GGA-PBEsol gives Mg2CuAuF6 [Fm-3m, #225] (remark: doubtful: the cell and its end members may not have kept one structure) a MgAuF3–MgCuF3 mixing energy (Pm-3m endmembers as reference) of 0.469 meV atom⁻¹.